Simulation summary

NaF2H in P6_3/mmc
functional: QSGW
calculated band gap Eg: 13.76 eV

CaRhGa3 in I4mm
functional: rSCAN
remark: doubtful: it includes the strain energy of another functional's geometry
ΔHf: -0.59 eV/atom

TiSTe in P-6m2, same cell size and shape as MoSTe
functional: r2SCAN+D3(BJ)+SOC
remark: doubtful
total magnetic moment per atom: 0.11 μ_B/atom

VTaNb in P3m1, same cell size and shape as TiTaNb
functional: DFT-PBEsol
electrical resistivity at 300 K: 42.3 micro-ohm cm